Simulation summary

- reaction Ir(MeCp)* + O* → Ir* + cyclo[C(CH3)CH(O)CHCHCH]* on Ir(100): rev-vdW-DF2 (remark: the saddle is only one stage's, and another may be higher; DFT didn't follow the whole path) r(Ir···C) of the scissile bond in the transition structure 2.17 Å, forming C-O bond distance at the TS 2.05 Å, ν‡ (magnitude of the imaginary frequency, fixed slab) 385 1/cm, net Bader charge of the adsorbate at the transition state -0.68 e, ZPE correction to Ea,fwd -0.09 eV